Simulation summary

| Formula | Symmetry | Case | Theory | Remark | Ionisation energy [eV] | experiment |
|---|---|---|---|---|---|---|
| (010) SnGeSi4 surface | Imm2 | hydrogen-terminated film, 8.0 Å thick | PBEsol | - | 4.44 | - |
| orthorhombic MgGeN2 | Pna21 | (100) surface, 5.5 Å film | WC | - | 4.72 | - |
| barium sulfide | - | film with its surfaces parallel to the (110) planes, approximately 11 Å thick | PBEsol | - | 3.75 | - |
| (11-20) HgZnS2 surface | R3m | film thickness 4.0 Å | PBEsol | - | 5.89 | - |
| (10-10) ScInAl2O6 surface | P-3m1 | film thickness 8.4 Å | PBEsol | - | 5.90 | - |
| (010) Sn2Ge3SeTe4 surface | Cm | film thickness 4.2 Å | PBEsol | doubtful: the k-mesh, or the interpolation on it, may be too coarse | 4.52 | - |
| (0001) beta-silicon nitride surface | - | film thickness 7.3 Å | PBE+D3 | - | 5.76 | - |
| Si2COS | Cc | (010) surface, 6.2 Å film | PBE | - | 6.18 | - |
| InGaS2 | R3m | two-dimensional (2D) nanosheet, 2L | LDA | doubtful | 6.43 | - |
| Sn3S2Se4 | R3 | sheet, 2 layers | HSE06@PBE | doubtful | 6.70 | - |
| galena (lead sulfide) | Fm-3m | (001) surface, film thickness 14.8 Å | PW91 | - | 4.23 | PbS (Fm-3m): ionisation energy 5 eV (photoemission threshold) |
| α-molybdenum trichloride | C2/m | two-dimensional (2D) nanosheet, 1L | rev-vdW-DF2 | - | 5.51 | - |
| (11-20) SnSiGe2 surface | R3m | hydrogen-terminated film, 6.2 Å thick | PBE+D3(BJ) | - | 4.59 | - |
| (010) InGaAlP3 surface | Cm | film thickness 8.0 Å | HSE06@PBE | - | 5.92 | - |
| Al3In3Se4S2 | - | two-dimensional (2D) nanosheet | SCAN | doubtful | 6.38 | - |
| (11-20) 2H-silicon carbide surface | P63mc | hydrogen-terminated film, 7.7 Å thick | r2SCAN | - | 5.34 | - |
| (11-20) In2NAs surface | P3m1 | film thickness 5.8 Å | AM05 | - | 4.80 | - |
| boron nitride | - | C_N defect in a sheet, 1/16 substitution | r2SCAN+D3(BJ) | - | 5.81 | - |
| (110) chalcopyrite silver aluminum selenide surface | - | film thickness 8.4 Å | PBEsol | - | 5.78 | - |
| (11-20) AuInSeTe surface | R3m | film thickness 4.5 Å | PBE | - | 5.60 | - |
| PbCdSeTe | R3m | (11-20) surface, 6.5 Å film | HSE06@PBE | - | 5.39 | - |
| (11-20) GaAlN2 surface | P3m1 | film thickness 4.7 Å | PBEsol | - | 5.52 | - |
| (010) InGaAlAs3 surface | Imm2 | film thickness 4.2 Å | HSE06@PBE | - | 5.61 | - |
| (100) zirconium titanate surface | I-4m2 | film thickness 5.9 Å | PBEsol | - | 6.69 | - |